Computed values

We ran DFT (r2SCAN) on Nd5Co19B6 [P6/mmm] and found that its mean Bader basin volume (Nd) is 17.1 Å³, its mean Bader basin volume (Co) is 12.5 Å³ and its mean Bader basin volume (B) is 8.5 Å³.

When Ba2LaRuO6 [C2/m] is calculated with hybrid DFT (HSE06), the calculated least direct gap is 2.54 eV.